Calculated properties

a-InGaZnO4 at a low density of 4.75 g/cm³, O atom (bonded to 2 Ga and 1 Zn at 1.86 to 2.03 Å), quenched sample no. 3, free of defects by r²SCAN with semicore states (remark: such values missed their lab check; a learned potential made the glass) => oxygen-17 quadrupolar coupling C_Q 5.74 MHz